- Fe13Ge3 [Pm-3m], ε_[110] = +1.5%, uniaxial: DFT-PBEsol net moment 1.6 μB per atom
- Co5Pd [P4/mmm], (110) plane strained biaxially by +3%, remaining dimensions unchanged: DFT-PBEsol net moment 1.5 μB per atom